[DFT-HSE06] Mo2RuTe4 (P-1): calculated E_g^dir = 0.44 eV